PET-MAD-S 1.6 (machine-learned potential) predicts that Cu2HgGeTeS2Se [Cm] has a bulk modulus of 59 GPa.
SevenNet-l3i5 (machine-learned potential) predicts that ordered Mg1.5Zn0.5SnO4 [R-3m, no. 166] has a bulk modulus of 137 GPa.
GGA-PBEsol gives Cu2 Hg1 S2 Se2 Sn1 [Fmm2, no. 42] a bulk modulus of 68 GPa.
GGA-PBEsol gives Al1 Li1 S2 [P-4m2, no. 115] a bulk modulus of 51 GPa.
AM05 predicts that ordered Mg0.5Hg0.5Te [Pmn21, no. 31] has a bulk modulus of 31 GPa.
GGA-PBEsol predicts that HgMg3S4 [P-4m2] has a bulk modulus of 59 GPa.
PET-OMAD-S+D3(BJ) (machine-learned potential) predicts that KNaCu2TeSe [C2/m] has a bulk modulus of 43 GPa.
HSE06 predicts that Sr2YLaIr [P4/mmm] has a bulk modulus of 36 GPa.
GGA-PBEsol gives ordered Cd0.8Mg0.2S0.8Se0.2 [R3m, no. 160] a bulk modulus of 58 GPa.
HSE06 gives CaMgAl [Imma] a bulk modulus of 41 GPa.
SOGGA predicts that Ba2 O6 Sc1 Ta1 [P4/mmm, no. 123] has a bulk modulus of 161 GPa.
GGA-PBEsol gives Cs2BaSn2Te4 [C2/m] a bulk modulus of 18 GPa.
PET-MAD-S 1.6 (machine-learned potential) gives Cu1 Ta2 W2 [C2/m, no. 12] a bulk modulus of 192 GPa.
GGA-PBEsol predicts that half-Heusler MgCuSb [F-43m, no. 216] has a bulk modulus of 75 GPa.
HSE06 gives Au9 Li1 Ni2 [P-3m1, no. 164] a bulk modulus of 139 GPa.
HISS predicts that Ca4 Ru1 [Pm-3m, no. 221] has a bulk modulus of 30 GPa.
PET-MAD-S 1.6 (machine-learned potential) gives Cu2 Ir1 [P-3m1, no. 164] a bulk modulus of 184 GPa.
GGA-PBEsol predicts that B6 Hf2 Ti1 [P6/mmm, no. 191] has a bulk modulus of 260 GPa.
GGA-PBEsol predicts that Ba2LaAsO6 [Fm-3m] has a bulk modulus of 139 GPa.
r²SCAN predicts that Ni2 Sc1 Zr1 [Fm-3m, no. 225] has a bulk modulus of 133 GPa.
PET-OMat-S (machine-learned potential) predicts that Al2 In3 La1 Te6 [Cm, no. 8] has a bulk modulus of 28 GPa.
GGA-PBEsol gives Ca1 Ge1 Pd1 Zn1 [R3m, no. 160] a bulk modulus of 66 GPa.
PET-MAD-S 1.6 (machine-learned potential) gives Al2 Hf3 Li1 [P4/mmm, no. 123] a bulk modulus of 103 GPa.
GGA-PBEsol gives C1 Hf3 Si1 [Pm-3m, no. 221] a bulk modulus of 164 GPa.
PET-OMAD-S (machine-learned potential) gives In1 S2 Sc1 [R-3m, no. 166] a bulk modulus of 52 GPa.
GGA-PBEsol predicts that ordered MgSn0.5Ge0.5N2 [Pc, no. 7] has a bulk modulus of 140 GPa.
GFN1-xTB (tight binding) predicts that In7 N1 P6 [I-4m2, no. 119] has a bulk modulus of 67 GPa.
PET-MAD-S 1.6 (machine-learned potential) predicts that ordered Cs1.5K0.5AuAs0.5P0.5 [Pm, no. 6] has a bulk modulus of 19 GPa.
GGA-PBEsol predicts that Fe1 Mg3 Mn2 Pt6 [Cmmm, no. 65] (remark: not the ground state; doubtful: it relaxed to a cell whose proportions differ from the given one's by over 8%) has a bulk modulus of 157 GPa.
MACE-MPA-0 (machine-learned potential) predicts that Ge2 H3 K1 O5 [P1, no. 1] has a bulk modulus of 36 GPa.
Stillinger-Weber (force field) gives ordered Cd0.25Hg0.5Zn0.25S [Amm2, no. 38] a bulk modulus of 67 GPa.
HISS predicts that F6 Fr1 Ru1 [R-3, no. 148] has a bulk modulus of 6 GPa.